Calculations on Ru2NiCuLa2Ge4 [C222] with hybrid DFT (HSE06) yield a transverse speed of sound in a polycrystal of 2.605 km/s and an elastic Debye temperature of 329.4 K.
Calculations on neutral hydrogen at an interstitial site (H_i) in RhRuSr2O6 [R-3] (30-atom simulation cell) with r²SCAN50 yield a net spin moment of the cell of 8 μB and a largest spin moment on one atom of 2.323 μB.
Calculations on AlW5 [C2/m] with SevenNet-0 (machine-learned potential) yield a volume of 16 Å³ per atom.
Calculations on Cd substituting for Al in In5AlP4As2 [Pm] (1 in 4) with PBEsol+D3(BJ) (remark: doubtful: it includes the strain energy of another functional's geometry) yield a substitution energy of 1.6 eV.
Calculations on a neutral scandium vacancy (V_Sc) in Zn3Au2Sc2 [C2/m] (28-atom cell, μ_i = μ_i(pure element)) with DFT (r2SCAN) yield a formation energy of 2.9 eV.
Calculations on Hf4CaS8 [R-3m] with MS-B86bl yield a density of states within about 0.4 eV of the Fermi level of 0.318 states/eV per atom.
Calculations on CoCaBaN2 [C2/m] with PBEsol+DMFT yield a theoretical band gap of 0.0 eV.
With DFT (r2SCAN), we obtain for a neutral scandium vacancy (V_Sc) in GaInSc2N4 [Pmmm] (32-atom simulation cell) a mean outward shift of the defect site's first shell of neighbours of 0.104 Å and a largest shift of a host atom of 0.132 Å.
With WC, we obtain for AuW [Pm-3m] a theoretical band gap of 0.0 eV.
Calculations on a silicon atom occupying a gallium lattice site (Si_Ga) in GaCrF4 [C2/c] (1 of 6 replaced) with hybrid DFT (HSE06) (remark: doubtful) yield a theoretical widest gap near the Fermi level of 1.552 eV.
Calculations on neutral argon at an interstitial site (Ar_i) in VSc2MgO6 [P1] (30-atom simulation cell) with optPBE-vdW yield a net spin moment of the cell of 3 μB and a largest spin moment on one atom of 0.918 μB.
Calculations on an iron atom occupying a cadmium lattice site (Fe_Cd) in chalcopyrite CdGeP2 [I-42d] (1 of 8 replaced) with DFT-PBEsol yield a substitution energy of 0.9 eV.